With MACE-MPA-0 (machine-learned potential), we obtain for Mg4O2S3SeTe2Zn4 (#25) (remark: doubtful: the cell and its end members may not have kept one structure) an energy of mixing ΔE_mix (reference states: Zn8S3O2SeTe2 and Mg8S3O2SeTe2, both in space group Pmm2) of 8.047 meV/atom.